DFT results

r²SCAN predicts that La(N₃)₃ (lanthanum azide) in P1̄, #2 has a net magnetization of 0.0 Bohr magnetons per atom. r²SCAN+rVV10 predicts that Rb2PtTe2 in Immm has a net magnetization of 0.0 Bohr magnetons per atom. r²SCAN gives CaC₄O₄ (calcium squarate) in C2/m, #12 a net magnetization of 0.0 Bohr magnetons per atom. r²SCAN predicts that LuYBi₂O₆ in R3, #146 has a net magnetization of 0.0 Bohr magnetons per atom. r²SCAN gives BaRhH₃ in Pm3̄m, #221 (remark: the magnetic order is undecided) a net magnetization of 0.0 Bohr magnetons per atom. GGA-PBEsol predicts that Mo₂NH in R3̄m, #166 has a net magnetization of 0.0 Bohr magnetons per atom. r²SCAN predicts that KCdScTe3 in Cmcm has a net magnetization of 0.0 Bohr magnetons per atom. rev-vdW-DF2 gives KAsS₂ in C2/c, #15 a net magnetization of 0.0 Bohr magnetons per atom. r²SCAN+rVV10 gives In₂HfS₅ in P3̄m1, #164 a net magnetization of 0.0 Bohr magnetons per atom. r²SCAN+rVV10 gives K2NiH5 in P4/mmm a net magnetization of 0.0 Bohr magnetons per atom. r²SCAN predicts that Zr₃Tc₂Ge₃ in Cmcm, #63 has a net magnetization of 0.0 Bohr magnetons per atom. r²SCAN gives LaYCF in P3̄m1, #164 a net magnetization of 0.0 Bohr magnetons per atom.